Formula  Symmetry  System  Theory  Remark  Result
Sc2AsTe  R-3m  -  HSE  -  density of states within about 0.2 eV of the Fermi level 0.374 states/eV per atom; mean Fermi velocity 5.752 10⁵ m/s
Cu2CoSn  R3m  at 2.5 GPa  EV93  -  density of states within about 0.2 eV of the Fermi level 0.822 states/eV per atom; spin polarisation near the Fermi level -61.19 %; largest spin moment on one atom 1.465 μB
Au2Ag2Sn3  Amm2  -  r²SCAN  -  density of states within about 0.2 eV of the Fermi level 0.341 states/eV per atom
MgZnPt6  Fm-3m  (111) plane strained biaxially by -2.4%  HSE  -  density of states within about 0.2 eV of the Fermi level 0.687 states/eV per atom; energy relative to the unstrained cell 24.02 meV/atom; mean in-plane stress, positive in tension -11.50 GPa
CaPdAs  P-6m2  -  GGA-PBEsol  -  density of states within about 0.2 eV of the Fermi level 0.439 states/eV per atom; mean Fermi velocity 6.329 10⁵ m/s; shear modulus (Hill average) 29.96 GPa; Young's modulus (Hill average) 78.89 GPa; elastic constant C11 164.1 GPa; elastic constant C12 96.21 GPa
Nb4InSnC2  P-6m2  -  LDA  -  density of states within about 0.2 eV of the Fermi level 0.489 states/eV per atom
Mn2Ni3Au3  Pmmm  -  SOGGA11  -  density of states within about 0.2 eV of the Fermi level 0.371 states/eV per atom; largest spin moment on one atom 3.755 μB
BaIn6Al2  P4/mmm  -  GGA-PBEsol  doubtful  density of states within about 0.2 eV of the Fermi level 0.577 states/eV per atom